Calculated properties

| Formula | Case | Theory | Remark | Cr 2p3/2 binding energy (referenced to the vacuum level of the adsorbate-free surface, calibrated to one measured line) [eV] |
|---|---|---|---|---|
| hydroxylated α-Al2O3 (0001) facet with bridge-bonded OH at a surface concentration of 15.3/nm² | Cr atom (in C5CrO5; bonded to 5 C, and to O of the surface) of the adsorbed product of the step Cr(CO)6 → Cr(CO)5* + CO, surface coverage 0.73 nm⁻² | r2SCAN ΔSCF on r2SCAN+rVV10 geometries | its lab check passed, but had no case like this; its calibration, in a metal, may not carry over; the product may have lower forms; less sure for a transition metal in a compound | 579.60 |